Computed values

According to PBEsol, rock-salt NdTe has a f → unoccupied band transition energy within Hubbard-I of 5.9 eV.
According to PBEsol, hexagonal Hg$_3$Ho [P6$_3$/mmc, no. 194] has a f → unoccupied band transition energy within Hubbard-I of 5.9 eV.
At the PBEsol level, tetragonal NbNdO$_4$ [I4$_1$/amd, no. 141] shows a f → unoccupied band transition energy within Hubbard-I of 7.0 eV.
According to PBEsol, trigonal CuTbTe$_2$ [P3m1, no. 156] has a f → unoccupied band transition energy within Hubbard-I of 3.5 eV.